DFT results

AlInS3 (P63/mmc, #194), (10-10) plane strained biaxially by +2%, remaining dimensions unchanged | PBEsol | electron effective mass: 0.12 m₀